DFT results

Compound & Space group & Case & Functional & Result \\
\hline
ZrPbO4 (110) surface & I41/a & film thickness 5.5 Å & WC & electron affinity 5.09 eV \\
Zn3AsBr2I & Pm & neutral Zn vacancy (next to 1 As, 1 Br and 2 I), 28-atom cell & PBEsol & mean outward relaxation of the nearest neighbours around the defect -0.295 angstrom; maximum host-atom displacement 1.592 angstrom \\
SrMg2I6 & - & sheet & r2SCAN-L & IP 6.64 eV \\
Zr2TiSe6 & P-3m1 & neutral point defect H_i, supercell of 36 atoms & LDA & theoretical energy gap between occupied and unoccupied states 0.000 eV \\